amorphous-phase Ga2O3, hydroxyl's O at interstitial H (charge +1) by HSE06 on r2SCAN geometries (remark: such values missed their lab check; a learned potential made the glass; some sites include a lasting rearrangement of the glass) => site-averaged magnitude of C_Q for ¹⁷O (31 sites) 6.30 MHz, ¹⁷O C_Q magnitude (min of 31 sites) 3.15 MHz, max abs(C_Q) of ¹⁷O over 31 sites 8.21 MHz, 1σ scatter of absolute ¹⁷O C_Q values over 31 sites 1.09 MHz, mean abs(C_Q) of ¹⁷O over 26 sites coordinated by 2 Ga 6.61 MHz, mean abs(C_Q) of ¹⁷O over 5 sites coordinated by 3 Ga 4.69 MHz
Ga-Zn-O in the amorphous phase (Ga:Zn at. ratio 1:2), hydroxyl's O at interstitial H (charge -1; with two electrons trapped on metals) by r²SCAN (remark: such values missed their lab check; a learned potential made the glass; some sites may ionize in a larger cell; some sites aren't minima in HSE06; most sites include a lasting rearrangement of the glass; most sites are probably less stable than at charge +1) => mean absolute ¹⁷O NQCC (C_Q) for the 10 sites with a first coordination shell of 1 Ga and 2 Zn 4.92 MHz, mean abs(C_Q) of ¹⁷O over 6 sites coordinated by 2 Zn 6.41 MHz, mean abs(C_Q) of ¹⁷O over 8 sites coordinated by 3 Zn 5.54 MHz
In-Zn-O in the amorphous phase (In:Zn at. ratio 1:5), O atom (of those within 4 Å) whose 1s level changes most at an O vacancy holding one H (charge +1) by HSE06 on r2SCAN geometries (remark: such values missed their lab check; a learned potential made the glass; some sites include a lasting rearrangement of the glass) => site-averaged magnitude of C_Q for ¹⁷O (19 sites) 2.93 MHz, ¹⁷O C_Q magnitude (min of 19 sites) 1.26 MHz, max abs(C_Q) of ¹⁷O over 19 sites 5.82 MHz, 1σ scatter of absolute ¹⁷O C_Q values over 19 sites 1.46 MHz, mean absolute ¹⁷O NQCC (C_Q) for the 4 sites with a first coordination shell of 2 In and 2 Zn 2.52 MHz, mean absolute ¹⁷O NQCC (C_Q) for the 5 sites with a first coordination shell of 1 In and 3 Zn 2.80 MHz
In-Ga-Zn oxide (amorphous, 3:1:2 metal atomic ratio), O atom (of those within 4 Å) whose 1s level changes most at an O vacancy holding two H (charge 0) by LAK on r2SCAN geometries (remark: such values missed their lab check; a learned potential made the glass; some sites include a lasting rearrangement of the glass) => site-averaged magnitude of C_Q for ¹⁷O (8 sites) 3.25 MHz, ¹⁷O C_Q magnitude (min of 8 sites) 1.50 MHz, max abs(C_Q) of ¹⁷O over 8 sites 5.59 MHz, 1σ scatter of absolute ¹⁷O C_Q values over 8 sites 1.39 MHz
In-Zn-O in the amorphous phase (In:Zn at. ratio 1:1), O atom (of those within 4 Å) whose 1s level changes most at an O vacancy (charge +2) by r²SCAN (remark: such values missed their lab check; a learned potential made the glass; some sites aren't minima in HSE06; some sites include a lasting rearrangement of the glass) => site-averaged magnitude of C_Q for ¹⁷O (32 sites) 3.15 MHz, ¹⁷O C_Q magnitude (min of 32 sites) 1.43 MHz, max abs(C_Q) of ¹⁷O over 32 sites 6.99 MHz, 1σ scatter of absolute ¹⁷O C_Q values over 32 sites 1.34 MHz, mean absolute ¹⁷O NQCC (C_Q) for the 9 sites with a first coordination shell of 2 In and 2 Zn 2.64 MHz, mean abs(C_Q) of ¹⁷O over 4 sites coordinated by 3 In 5.44 MHz
In-Zn-O in the amorphous phase (In:Zn at. ratio 1:3), O atom (of those within 4 Å) whose 1s level changes most at an O vacancy (charge +2) by r²SCAN (remark: such values missed their lab check; a learned potential made the glass; some sites include a lasting rearrangement of the glass) => site-averaged magnitude of C_Q for ¹⁷O (34 sites) 2.71 MHz, ¹⁷O C_Q magnitude (min of 34 sites) 1.31 MHz, max abs(C_Q) of ¹⁷O over 34 sites 4.96 MHz, 1σ scatter of absolute ¹⁷O C_Q values over 34 sites 0.80 MHz, mean absolute ¹⁷O NQCC (C_Q) for the 8 sites with a first coordination shell of 2 In and 2 Zn 2.64 MHz, mean absolute ¹⁷O NQCC (C_Q) for the 14 sites with a first coordination shell of 1 In and 3 Zn 2.38 MHz
In-Ga-Zn oxide (amorphous, 1:3:2 metal atomic ratio), O atom (of those within 4 Å) whose 1s level changes most at an O vacancy (charge +2) by LAK on r2SCAN geometries (remark: such values missed their lab check; a learned potential made the glass; some sites include a lasting rearrangement of the glass) => mean absolute ¹⁷O NQCC (C_Q) for the 5 sites with a first coordination shell of 1 In and 2 Ga 5.54 MHz, mean magnitude of the nuclear quadrupole coupling constant C_Q of ¹⁷O over the 6 sites bonded to 1 In, 2 Ga and 1 Zn 2.55 MHz, mean magnitude of the nuclear quadrupole coupling constant C_Q of ¹⁷O over the 3 sites bonded to 1 In, 1 Ga and 1 Zn 5.17 MHz, mean magnitude of the nuclear quadrupole coupling constant C_Q of ¹⁷O over the 3 sites bonded to 1 In, 1 Ga and 2 Zn 2.91 MHz
amorphous In-Ga-Zn oxide (In:Ga:Zn = 4:2:3), hydroxyl's O at interstitial H (charge -1; with two electrons trapped on metals) by LAK on r2SCAN geometries (remark: such values missed their lab check; a learned potential made the glass; most sites may ionize in a larger cell; some sites include a lasting rearrangement of the glass; most sites are probably less stable than at charge +1) => site-averaged magnitude of C_Q for ¹⁷O (24 sites) 5.52 MHz, ¹⁷O C_Q magnitude (min of 24 sites) 2.81 MHz, max abs(C_Q) of ¹⁷O over 24 sites 6.89 MHz, 1σ scatter of absolute ¹⁷O C_Q values over 24 sites 0.99 MHz
InGaZnO4 in a low-density amorphous state at 4.75 g/cm³, hydroxyl's O at interstitial H (charge -1; with two electrons trapped on metals) by LAK on r2SCAN geometries (remark: such values missed their lab check; a learned potential made the glass; some sites may ionize in a larger cell; some sites aren't minima in HSE06; some sites include a lasting rearrangement of the glass; most sites are probably less stable than at charge +1) => mean absolute ¹⁷O NQCC (C_Q) for the 7 sites with a first coordination shell of 1 In and 1 Zn 6.31 MHz, mean absolute ¹⁷O NQCC (C_Q) for the 4 sites with a first coordination shell of 1 In and 2 Zn 6.64 MHz